First-principles data

NiPb4 (Fmmm) by HSE06 hybrid DFT → density of electronic states g(E) within roughly 0.4 eV on either side of the Fermi level 0.484 states/eV per atom
ordered Sc2Hf0.5Zr0.5Co3 (I4/mmm) by DFT (PBEsol) → density of electronic states g(E) within roughly 0.4 eV on either side of the Fermi level 0.617 states/eV per atom, spin polarisation of the electronic states near the Fermi level 14.58 %, maximum site-projected spin moment 0.592 Bohr magnetons